Compound & Case & Method & Shortest bond length between an N atom of the adsorbate and an Hf atom of the surface [Å] & Shortest bond length between an H atom of the adsorbate and an Hf atom of the surface [Å] & Shortest bond length between an Si atom of the adsorbate and an O atom of the surface [Å] & Largest change in silicon-nitrogen bond length on adsorption [Å] & Largest change in silicon-hydrogen bond length on adsorption [Å] & Largest change in carbon-nitrogen bond length on adsorption [Å] \\
\hline
SiH(NMe2)3 adsorbed on bare monoclinic HfO2(-111) & 0.76 intact molecules per nm² & r2SCAN+rVV10 & 2.42 & 1.99 & 1.76 & 0.197 & 0.082 & 0.041 \\